crystal & space group & system & theory & result \\
\hline
CoNiO2 & R-3m & +1.5% uniaxial strain along [0001] & PBEsol & a-axis lattice constant 2.826 Å; c 15.28 Å; D$_{calc}$ 7.054 g/cm^3; average nearest-neighbor distance 2.061 Å; minimum first-shell distance around Ni 2.053 Å; maximum first-shell bond length around nickel 2.053 Å \\
TaNbP$_2$ & Pmm2 & +5.4% shear, axes [001] and [010] & MS2 & N(E) within ~0.2 eV of E$_F$ 0.173 states/eV per atom \\